{"formula": "Ag at the Σ11 (113)[1-10] symmetric tilt grain boundary in fcc Cu", "case": "substituting for Cu 2.2 Å from the boundary plane, one solute atom per 0.85 nm²", "xc": "r2SCAN", "remark": "this method missed its lab check", "E_seg relative to a substitutional site in bulk Cu (negative if bound) [eV]": -0.06}